Simulation summary

Calculations on MeOH adsorbed on α-quartz SiO2(0001) with 9.7 F per nm² (coverage 0.70 per nm², intact) with ωB97M-V//r2SCAN+rVV10 (remark: not checked against measurements) yield an electronic adsorption energy ΔE_ads, exothermic negative of -0.46 eV.

With rev-vdW-DF2, we obtain for CH3CHCH2* ⟶ CH2CHCH2* + H* on a 15.8 nm⁻² Si-precovered, Si-terminated PtSi(011) surface (b < a < c) (1.58 nm² of surface per periodic cell) (remark: not checked against measurements; the surface itself rearranges; the layer rearranges into a lower form than its reference; an adsorbed state may be short-lived; the search may have missed a lower arrangement of the layer) a reaction energy E_rxn, non-interacting separate adsorbates of 0.09 eV.

With HSE06-D3//r2SCAN+rVV10, we obtain for W(NtBu)2(NMe2)2 adsorbed on Si(100)-(2×1), with one NH2 and one H on each dimer, and every NH2 on the same side of the row (coverage 0.42 per nm², intact) (remark: not checked against measurements) an electronic adsorption energy ΔE_ads, exothermic negative of -0.86 eV.

With LC-ωPBE-D3(BJ)/SMD//B3LYP-D4, we obtain for the aqueous oxidation of the Si-Ge bond of Si(OH)3-GeH3 (a cluster model of SiGe) by H2SO5 (3 further explicit waters, etchant at 1 mol/L, its parts already together, multistep oxidation) (remark: this method missed its lab check; the change with temperature is unreliable; ωB97M-V's barriers for Ge and SiGe are far above those from measured etch rates) a decadic logarithm of the Eyring–Polanyi rate per bond in s⁻¹ at 80 °C with the pre-formed etchant complex at 1 mol dm⁻³ of -3.2 and a decadic logarithm of the Eyring–Polanyi rate per bond in s⁻¹ at 130 °C with the pre-formed etchant complex at 1 mol dm⁻³ of -2.5.

Calculations on CH3CH(CH3)OH* → CH3CH(CH2)OH* + H* on Ru(0001) already carrying 9.8 × 10¹⁴ O adatoms/cm² (1.02 nm² of surface per periodic cell) with optB88-vdW//rev-vdW-DF2 (remark: the same calculation in rev-vdW-DF2 missed its lab check on clean surfaces' barriers; the barrier may be too high, as the path starts above the reactants' lowest state) yield a transition-state energy relative to the adsorbed reactant of 1.10 eV and a change in transition-state energy from the clean surface, with both energies relative to the gas of 0.02 eV.

With r²SCAN, we obtain for the recoil ejection of HCl from the surface of HCl-dosed clean amorphous HfO2, 10.0 HCl/nm² (outward-normal kick to the whole HCl, not covalently bound, Cl 1.31 Å below the topmost atom, 1.19 nm² surface cell at 0 K) (remark: a learned potential made the glass) a Cl–H distance inside the group before the recoil kick of 1.30 angstrom, a H-Cl distance at its nearest contact with the surface (before the kick) of 2.35 Å, a total Bader charge of the group before recoil of 0.00 e and a net Bader charge of the kicked chlorine atom prior to recoil of -0.38 e.

Calculations on the reaction Si2H6 → SiH3* + SiH3* (dissociative adsorption) on clean aluminum (111) surface (cell cross-section 1.10 nm² parallel to the surface) with transition-state theory on RPBE//r2SCAN+rVV10 (remark: r2SCAN+rVV10 missed its lab check on barriers; a lower path may exist) yield a base-10 logarithm of the per-site rate (s⁻¹, per free site) of barrier crossing from the gas at 1 Torr and 100 °C of -15.8, a base-10 logarithm of the per-site rate (s⁻¹, per free site) of barrier crossing from the gas at 1 Torr and 200 °C of -11.7, a base-10 logarithm of the per-site rate (s⁻¹, per free site) of barrier crossing from the gas at 1 Torr and 300 °C of -9.0 and a base-10 logarithm of the per-site rate (s⁻¹, per free site) of barrier crossing from the gas at 1 Torr and 400 °C of -7.1.

Calculations on Cr at a Σ = 13 (431)[-111] symmetric tilt GB in body-centred cubic Mo (solute on the Mo site 2.3 Å away from the interface plane, boundary area of 1.01 nm² per solute atom) with r²SCAN (remark: this method missed its lab check) yield an E_seg vs. substitutional solute in bulk Mo (E_seg < 0: segregation favored) of -0.12 eV.

With PBEsol on HSE06 geometries, we obtain for the Os_Si defect in 4H-silicon carbide (4H polytype, charge +1, spin 1/2, on the quasi-cubic site of Si, about Cs symmetry, nucleus: Os with 4 C at 1.95 to 1.98 Å, part of the defect and with the most spin) a Voronoi atomic spin population ρ of 0.549 electrons.

With HSE06 ΔSCF, we obtain for an O atom (bonded to 3 Hf at 2.00 to 2.17 Å; 2.4 Å from the defect's centre; 7.1 Å into the amorphous HfO2 from the other interface) at an O vacancy (charge 0; 6.6 Å into the amorphous HfO2 from the interface) in a stack of HfO2/Si(001) (remark: atoms' shifts narrowly missed their lab check; one small model of the interface) an O 1s core-level shift with respect to the mean binding energy in the interior of a-HfO2 without the defect of -0.18 eV.

With HSE06, we obtain for the (F_S + N_S) complex in 2H-molybdenum disulphide [P63/mmc, hexagonal] (2H polytype, at the measured lattice, charge 0, C3v symmetry, local vibrational mode: the 2nd highest of 3, 2-fold degenerate) a harmonic vibrational wavenumber of 615 cm^-1.

With r2SCAN on HSE06 geometries, we obtain for the Tc_Al defect in corundum (aluminum oxide) (charge -1, spin 1/2, about C3 symmetry, nucleus: Al with 6 O at 1.85 to 2.00 Å, 3.54 Å from the atom with the most spin, mean of 3 alike) (remark: the isotropic part lacks core polarization) an isotropic ²⁷Al HFCC of 4.41 MHz and a ²⁷Al dipolar hyperfine coupling b (A∥ = a_iso + 2b) of 0.69 MHz.

With harmonic transition-state theory on rev-vdW-DF2, we obtain for the reaction AlH(CH3)2* → AlH(CH3)* + CH3* on Al-terminated RuAl(100) precovered with 1.9 PF3 per nm² (1.07 nm² cell) (remark: this method missed its lab check on clean surfaces' barriers) a log10 of the site-normalized backward rate constant in s⁻¹ at unit coverages, 300 °C of 9.2 and a log10 of the reactive sticking coefficient at 300 °C, neglecting site blocking by the layer of 0.0.

Calculations on an interstitial Ir atom in organosilicate glass (SiCOH) with one methyl per three Si atoms (in charge state +1, mean value across supercells) with DD-PBE0 on r2SCAN geometries (remark: not checked against measurements; the glass is a bond-switching model; a saddle is unconfirmed; a lower path may be missing; an electronic state is unsure) yield an activation barrier for moving 10 Å from the ground-state site of 4.29 eV.

With DD-PBE0 on HSE06 geometries, we obtain for the (Hf_La + O_i) complex in hexagonal lanthana (charge +2, spin 1/2, about C1 symmetry, nucleus: O with 1 Hf at 2.05 Å and 3 La at 2.43 to 3.03 Å, 2.43 Å from the atom with the most spin) a Fermi contact hyperfine coupling a_iso of ¹⁷O of -41.9 MHz, an anisotropic ¹⁷O hyperfine coupling constant b (A∥ = a + 2b) of -42.1 MHz, a ¹⁷O nuclear quadrupole coupling e²Qq/h of -4.78 MHz and a Voronoi atomic spin population ρ of 0.262 electrons.

With PBE0-D4//rev-vdW-DF2, we obtain for solid Au(C9H18N2)(hmds) (C9H18N2 has SMILES CC(C)N1[C-]=[N+](C(C)C)CC1) (molecular solid, C2/c, 2 f.u. per primitive cell) (remark: the same calculation in rev-vdW-DF2 missed its lab check on differences between like compounds) a solid-to-gas enthalpy change at 298 K of 126.9 kJ/mol.

With HSE06, we obtain for Ge on Al's site in InAl3As4 [P-43m] (an ordered alloy) (remark: this method missed its lab check) a highest thermodynamically stable charge state of 1 e and a lowest stable defect charge state of -1 e.

Calculations on vacancy-assisted chromium migration in hexagonal MoC (molybdenum monocarbide) [P-6m2, hexagonal] (substituting for Mo, as a complex with a vacant Mo site) with PBEsol on r2SCAN geometries (remark: the same calculation in r2SCAN missed its lab check) yield a Q at fixed vacancy concentration of 3.11 eV.

With RPBE//rev-vdW-DF2, we obtain for the surface step Ir(CH2CHCH2)3* + O* → Ir(CH2CHCH2)2(CH2CHCH)* + OH* on an Ir(211) slab carrying 7.7 preadsorbed O atoms per nm² (1.82 nm² of surface per periodic cell) (remark: a lower path, on which other bonds change too, may exist; it binds differently on the clean surface; the clean surface's cell may differ in width) a change in transition-state energy from the clean surface, with both energies relative to the gas of 5.04 eV.

Calculations on Si(NH2)F2-N(SiH3)2 + HO2⁻ (O-O intact) in aqueous solution, Si-N bond cleavage (silicon nitride cluster model) (microsolvated by 3 extra waters, 1 mol/L etchant, associative route) with r2SCAN-D4/SMD//B3LYP-D4 (remark: this method missed its lab check; the change with temperature is unreliable; probably overstates the barrier, as another protonated group would leave first; ωB97M-V's Si-N barriers are far below those from measured etch rates) yield a base-10 logarithm of the per-bond Eyring rate in s⁻¹ at 80 °C and an etchant concentration of 1 mol L⁻¹ of 5.8.

Calculations on O on C's site at the coherent twin boundary on (111) in cubic C (carbon) [Fd-3m, cubic] (charge state 0) with HSE06 on r2SCAN geometries (remark: not checked against measurements) yield an E_seg at the site nearest the fault plane, negative for binding of -0.073 eV and a segregation energy at the lowest-energy site near the fault (negative = bound) of -0.230 eV.

With r²SCAN, we obtain for Mn in place of Cu at the θ-CuAl2(001) (Al-terminated)/TiN(001) coincidence interface (A = 0.72 nm² per solute, coincidence lattice of 1:4 surface meshes, azimuthal rotation 0°, TiN strained by 0.3% and 0.3%) (remark: not checked against measurements; an idealized interface, with no sites tried inside the TiN) a free-surface segregation energy E_seg^FS (solute on the TiN fracture surface, referenced to a substitutional site in bulk CuAl2, negative if bound) of 2.71 eV.

Calculations on an O atom (bonded to 1 Si at 1.59 Å and 1 Ga at 1.78 Å with an angle of 123°; 2.8 Å from the defect's centre; 1.5 Å into the amorphous SiO2 from the interface at the N face (000-1) of GaN) at an N dangling bond (backed by three Ga) with S in place of the N (charge 0; 0.4 Å into the GaN from the interface at the N face (000-1) of GaN) in a stack of SiO2 on polar-face GaN with r2SCAN ΔSCF on HSE06 geometries (remark: atoms' shifts narrowly missed their lab check; one small model of the interface) yield an O 1s core-level shift with respect to the mean binding energy in the interior of a-SiO2 without the defect of -1.49 eV.

Calculations on the reaction Cu(hfac)(cod)(g) + 3 [Al(CH3)2Cl]2(g) → CuAl2(s) + Al(hfac)(CH3)2(g) + 3 Al(CH3)Cl2(g) + cod(g) + 7/3 CH3CCH(g) + 35/6 H2(g) (cod: 1,5-cyclooctadiene, hfac: hexafluoroacetylacetonate) with ωB97M-V with measured sublimation enthalpies and rev-vdW-DF2's formation energy of the solid (remark: this method missed its lab check) yield a ΔH_rxn(298 K) of 8.50 eV.

Calculations on an O atom (bonded to 2 Ga and 1 Zn; 2.34 Å from the defect) at an O vacancy (charge +2; the missing O was bonded to 3 Ga; nearest metals Ga at 2.1 Å, Ga at 2.1 Å, Ga at 2.6 Å, Ga at 2.8 Å and Zn at 2.9 Å) in amorphous Ga-Zn mixed oxide with a molar Ga-to-Zn ratio of 2:1 with r²SCAN (remark: such values missed their lab check; a learned potential made the glass) yield a ¹⁷O quadrupole coupling constant (C_Q) of 5.67 MHz and a quadrupolar asymmetry of 0.69.

With r2SCAN+rVV10, we obtain for the reaction Ga* + 3 F* + 2 PMe3(g) → Ga vacancy + GaF3(PMe3)2(g) at a top Ga atom (originally bonded to 5 F) on amorphous-state GaF3 (simulation cell with a 1.39 nm² cross-section parallel to the surface) (remark: not checked against measurements; one site of one small amorphous model) an overall reaction energy, normalized per atom removed of 0.46 eV.

Calculations on an O atom (neighbours Ga at 1.82 Å (which has 4 O), Zn at 2.05 Å (4 O), Zn at 2.12 Å (5 O), In at 2.18 Å (5 O); 2.57 Å from the defect) at an O vacancy (charge 0; the missing O was bonded to 2 In and 1 Ga; nearest metals In at 1.7 Å, In at 1.8 Å, Ga at 2.4 Å, In at 3.0 Å and Ga at 3.4 Å) in a-In–Ga–Zn–O with cation ratio In:Ga:Zn = 3:2:1 with r2SCAN with half a core hole (remark: such values missed their lab check; a learned potential made the glass) yield a defect-induced shift of the same atom's O K-edge onset of -0.59 eV and an O K-edge absorption centroid shift relative to the same atom without the defect of -0.27 eV.

With transition-state theory with Eckart tunneling on r2SCAN-D4//ωB97X-D3(BJ), we obtain for the gas-phase abstraction reaction of VCl4 with CH3 to give VCl3 and CH3Cl (remark: not checked against measurements) a log₁₀[k∞(100 °C)/(cm³ molec⁻¹ s⁻¹)] of -11.1, a log₁₀[k∞(200 °C)/(cm³ molec⁻¹ s⁻¹)] of -11.2, a log₁₀[k∞(300 °C)/(cm³ molec⁻¹ s⁻¹)] of -11.3 and a log₁₀[k∞(400 °C)/(cm³ molec⁻¹ s⁻¹)] of -11.3.

With PBEsol on r2SCAN geometries, we obtain for vacancy-assisted copper migration in cubic Au (gold) [Fm-3m, cubic] (substituting for Au, as a complex with a vacant Au site) (remark: the same calculation in r2SCAN missed its lab check on differences between solutes) an activation energy for diffusion including vacancy formation, thermal equilibrium vacancies of 1.29 eV and a Q at fixed vacancy concentration of 0.63 eV.

With r2SCAN+rVV10, we obtain for the reaction Ga(C2H5)3(g) → Ga(C2H5)2* + C2H5* (dissociative adsorption; Ga(C2H5)2 goes to the N atom and C2H5 to the Al atom) at two bonded surface atoms (bare Al and bare N) on pristine (11-20) facet of AlN (calculated in a cell of 1.07 square nanometers) a Δμ⊥ per cell (TS minus unreacted surface, positive toward vacuum) of 0.42 e Å and a Δμ (outward, per cell), adsorbed products minus pre-step surface of 0.40 e Å.

Calculations on the (Si_Hf + Si_Hf) complex in tetragonal HfSiO4 (hafnium silicate) [I41/amd, tetragonal] (charge +2, C1 symmetry, local vibrational mode: the 2nd highest of 4 found about its light atoms, in a phonon gap) with r²SCAN (remark: its lab check passed, but had no case like this; further local modes may be missing) yield a Δω_harm (²⁸Si → ³⁰Si, both defect Si atoms) of -5.3 cm^-1.

With r²SCAN, we obtain for an O atom (bonded to 2 In and 1 Zn; to 3 In and 1 Zn without the defect; 1.77 Å from the defect) at interstitial H (charge +1; as a hydroxyl; nearest metals Zn at 2.4 Å, In at 2.6 Å, In at 2.7 Å, In at 2.7 Å and Zn at 3.0 Å) in amorphous In-Zn oxide (In:Zn = 2:1) (remark: such values missed their lab check; a learned potential made the glass; includes a lasting rearrangement of the glass) a ¹⁷O quadrupole coupling constant (C_Q) of 4.12 MHz and a quadrupolar asymmetry of 0.17.